DFT results

Crystal  Space group  Case  Functional  Result
orthorhombic LuOsB4  Cmmm, orthorhombic  -  time-dependent LDA  main peak position of the TDDFT energy-loss function 23.0 eV
orthorhombic LaTc4Ge2  Cmmm, orthorhombic  -  r2SCAN meta-GGA  heat of formation -0.46 eV/atom
TiBe12  I4/mmm  -  r2SCAN, from the Fermi surface  direction-averaged plasma frequency 5.16 eV
Cd6Ga7Nb3O24  R-3c  -  r2SCAN meta-GGA  calculated Eg 2.48 eV
orthorhombic Cs2AgAlAs2  Ibam, orthorhombic  -  r2SCAN+rVV10  atomic volume 28.6 Å³/atom
NaAgSc2S4  C2/m  -  r2SCAN meta-GGA  electronic dielectric constant 6.66; lowest optic-mode frequency ω_opt,min 28 cm^-1; highest zone-centre phonon wavenumber with the longitudinal-optical (LO) correction 375 cm^-1; vibrational frequency of silver moving in phase with its own copies 48 cm^-1
HfTa15O35  P1  wavelength: 633, thickness: 10  r2SCAN meta-GGA  a* (+ red, − green) 30; colour coordinate b* 14; CIE 1976 a,b chroma 33; α_sol (flat surface) 57 %; visible light transmittance of a film 10 nm thick 88 %; spectral bandwidth of optical hyperbolicity 1.33 eV
monoclinic CaLa2O3Te  C2/m, monoclinic  -  r2SCAN meta-GGA  electron band mass 1.94 m₀